Task: estimate the DFT-r2SCAN result for Tb8P2Se7 in P-31m.
Answer: formation enthalpy -2.13 eV atom⁻¹